Simulation summary

crystal & system & theory & remark & a$_{iso}$(⁹¹Zr) [MHz] \\
\hline
monoclinic ZrO$_2$ & F$_{\mathrm{i}}$-H$_{\mathrm{i}}$, charge -1, spin 1/2, about C1 symmetry, nucleus: Zr with 7 O at 2.05 to 2.28 Å, 5.74 Å from the atom with the most spin & r2SCAN on HSE06 geometries & hardly checked against measurements for such a metal; this charge is never the stable one; much of the isotropic part may be the PAW potential's error; the isotropic part is numerically unsure by about 3 MHz; the orbital term is left out, and may be large; the isotropic part lacks core polarization; in a test radical the isotropic part was over 25% off the all-electron value & -5.36 \\